DFT results

According to DFT (r2SCAN), a Si dangling bond (two O neighbors and one Si neighbor) near the interface between SiO₂ and Si₀.₇₅Ge₀.₂₅(110) pseudomorphically strained to Si (1.4 Å into the amorphous SiO2 from interface 1, total charge 0, reaction: Si• + H2 → Si-H + H) (remark: one path at one site in one model; the same calculation in HSE06 missed its lab check) has a reaction energy ΔEr with non-interacting reactants and non-interacting products of 0.85 eV.